First-principles data

With HISS+SOC, we obtain for Mo2RuNi (No. 139) an average DOS within approximately ±0.2 eV of the Fermi level of 0.395 states/eV per atom and a Fermi velocity averaged over the Fermi surface of 8.396 10⁵ m/s.

With HSEsol, we obtain for YPtAl (No. 189) (remark: doubtful: the average over energy may be far from the value at the Fermi level itself, and can even change the other way) an average DOS within approximately ±0.2 eV of the Fermi level of 0.478 states/eV per atom.

Calculations on AlSc2In (No. 63) with HSE06 hybrid DFT yield an average DOS within approximately ±0.2 eV of the Fermi level of 0.393 states/eV per atom.

Calculations on CsKO2Cl (No. 8) (with the lattice vectors of CsRbO2Cl) with DFT (PBEsol) yield an average DOS within approximately ±0.2 eV of the Fermi level of 1.865 states/eV per atom.

With r2SCAN meta-GGA, we obtain for La2Rh2Ag (No. 10) an average DOS within approximately ±0.2 eV of the Fermi level of 0.520 states/eV per atom.

With r2SCAN+rVV10, we obtain for Sn7C (No. 215) (under +3% shear between [001] and [110]) an average DOS within approximately ±0.2 eV of the Fermi level of 0.287 states/eV per atom, an E_strain of 2.059 meV per atom and a shear stress component of 0.771 GPa.

Calculations on HfAuZn2 (No. 225) with DFT (PBEsol) yield an average DOS within approximately ±0.2 eV of the Fermi level of 0.546 states/eV per atom, a Fermi velocity averaged over the Fermi surface of 4.395 10⁵ m/s, a ħω_p (directional average) of 4.744 eV and a directionally averaged resistivity–mean free path product of 11.25 10⁻¹⁶ Ω m².

Calculations on Zr2MoAg (No. 123) with WC yield an average DOS within approximately ±0.2 eV of the Fermi level of 0.875 states/eV per atom and a Fermi velocity averaged over the Fermi surface of 3.712 10⁵ m/s.

Calculations on Hf3TaP4 (No. 156) with rev-vdW-DF2 yield an average DOS within approximately ±0.2 eV of the Fermi level of 0.322 states/eV per atom.

With DFT-LDA, we obtain for TiPt2Ge3 (No. 6) an average DOS within approximately ±0.2 eV of the Fermi level of 0.525 states/eV per atom.

With TM, we obtain for Zn2GeSiSb4 (I-42m) an average DOS within approximately ±0.2 eV of the Fermi level of 0.089 states/eV per atom.

Calculations on ZrHfPt (No. 129) (with the lattice vectors of ZrTiPt) with DFT (PBEsol) (remark: doubtful) yield an average DOS within approximately ±0.2 eV of the Fermi level of 0.477 states/eV per atom.

Calculations on La2Ni2Sn (No. 71) (with the lattice vectors of La2Pd2Sn) with BEEF-vdW yield an average DOS within approximately ±0.2 eV of the Fermi level of 0.598 states/eV per atom.

Calculations on Eu2Cu2In (No. 71) with PBEsol+SOC yield an average DOS within approximately ±0.2 eV of the Fermi level of 1.754 states/eV per atom, a max. atomic spin moment m_s of 6.490 μ_B and a largest single-atom μ_orb (magnitude) of 0.367 μ_B.

With WC, we obtain for Ba2MgAu (No. 156) an average DOS within approximately ±0.2 eV of the Fermi level of 0.961 states/eV per atom.

With HSE03, we obtain for ScPtZn (Cmcm) an average DOS within approximately ±0.2 eV of the Fermi level of 0.417 states/eV per atom.

With rVV10, we obtain for 1T-vanadium(IV) sulfide (+1.2% uniaxial deformation along [11-20]) an average DOS within approximately ±0.2 eV of the Fermi level of 0.542 states/eV per atom, a Fermi velocity averaged over the Fermi surface of 2.965 10⁵ m/s, a spin polarization P close to the Fermi level of 3.83 %, a max. atomic spin moment m_s of 0.634 μ_B, an E_strain of 0.917 meV per atom and a uniaxial normal stress (compression negative) of 1.456 GPa.

With WC, we obtain for Ag3Cu (No. 194) (with the lattice vectors of Pt3Cu) an average DOS within approximately ±0.2 eV of the Fermi level of 0.309 states/eV per atom.

Calculations on Co3Si (Pm-3m) (+1.5% biaxial strain in the (111) plane, other dimensions held) with HSE06 hybrid DFT yield an average DOS within approximately ±0.2 eV of the Fermi level of 0.276 states/eV per atom, a spin polarization P close to the Fermi level of -4.59 %, a max. atomic spin moment m_s of 1.777 μ_B, an E_strain of 6.818 meV per atom and a half-trace of the in-plane stress tensor (compression negative) of 5.996 GPa.

With r2SCAN meta-GGA, we obtain for LaAgSb (No. 194) an average DOS within approximately ±0.2 eV of the Fermi level of 0.807 states/eV per atom, a ħω_p (directional average) of 3.030 eV, a Drude plasma frequency for light polarized in the basal plane of 2.918 eV, a c-axis unscreened plasma energy of 3.243 eV, a directionally averaged resistivity–mean free path product of 18.12 10⁻¹⁶ Ω m² and a bulk resistivity × MFP, basal plane of 21.18 10⁻¹⁶ Ω m².

With HISS+SOC, we obtain for TaMoN (No. 129) an average DOS within approximately ±0.2 eV of the Fermi level of 0.202 states/eV per atom.

Calculations on Ti2VPd (No. 131) with HSE06 hybrid DFT yield an average DOS within approximately ±0.2 eV of the Fermi level of 0.666 states/eV per atom.

Calculations on RuW3CN3 (No. 38) with r2SCAN meta-GGA yield an average DOS within approximately ±0.2 eV of the Fermi level of 0.431 states/eV per atom.

Calculations on ZrMoRu (No. 107) (with the lattice vectors of ZrTaRu) with HSE06 hybrid DFT yield an average DOS within approximately ±0.2 eV of the Fermi level of 0.712 states/eV per atom and a Fermi velocity averaged over the Fermi surface of 3.695 10⁵ m/s.

With DFT (PBEsol), we obtain for Pt2AgAu (No. 10) an average DOS within approximately ±0.2 eV of the Fermi level of 0.494 states/eV per atom and a Fermi velocity averaged over the Fermi surface of 6.224 10⁵ m/s.

Calculations on TiInSeS (R3m) (on the lattice of ZrInSeS) with r2SCAN-L yield an average DOS within approximately ±0.2 eV of the Fermi level of 0.858 states/eV per atom and a Fermi velocity averaged over the Fermi surface of 2.614 10⁵ m/s.

Calculations on MnAl (manganese aluminum) (No. 123) (at 15 GPa) with PBEsol+SOC (remark: doubtful: the cells may differ in a second way, such as a distortion that only some of them made, so their differences needn't come from the stated change) yield an average DOS within approximately ±0.2 eV of the Fermi level of 1.035 states/eV per atom.

With TPSS, we obtain for L12 Ni3In an average DOS within approximately ±0.2 eV of the Fermi level of 0.889 states/eV per atom, a Fermi velocity averaged over the Fermi surface of 2.555 10⁵ m/s, a spin polarization P close to the Fermi level of -57.11 % and a max. atomic spin moment m_s of 0.268 μ_B.

Calculations on YPt3P (No. 107) with HSE06 hybrid DFT yield an average DOS within approximately ±0.2 eV of the Fermi level of 0.288 states/eV per atom.

With DFT-LDA, we obtain for LaIrGe (No. 187) an average DOS within approximately ±0.2 eV of the Fermi level of 0.994 states/eV per atom and a Fermi velocity averaged over the Fermi surface of 3.246 10⁵ m/s.

Calculations on VH (vanadium monohydride) (No. 66) with DFT-LDA yield an average DOS within approximately ±0.2 eV of the Fermi level of 0.335 states/eV per atom and a Fermi velocity averaged over the Fermi surface of 4.265 10⁵ m/s.

Calculations on NiCu2Sn4 (No. 12) (+1% uniaxial deformation along [001]) with HSE06 hybrid DFT yield an average DOS within approximately ±0.2 eV of the Fermi level of 0.277 states/eV per atom.